Calculated properties

When tetragonal Fe₃CoMn₂ (P4/mmm, No. 123) (P = 10 GPa) is calculated with PBEsol (remark: doubtful: the average over energy may be far from the value at the Fermi level itself, and can even change the other way), the DOS near EF (about ±0.2 eV) is 1.263 states/eV per atom.
When orthorhombic MgIrZn (Imma, No. 74) is calculated with PET-OMat-S (machine-learned potential), the E_form is -0.4 eV atom⁻¹.
We ran PBEsol on L12 Mg₃In (Pm3̄m, No. 221) and found that its lowest optical phonon frequency at Γ (imaginary shown as negative) is 127.2 cm⁻¹, its e-ph coupling constant is 0.372 and its mean free path of electrons at 300 K is 15.82 nm.
When HfZr2B6 (P6/mmm) is calculated with OFR2, the E_form is -1.0 eV atom⁻¹.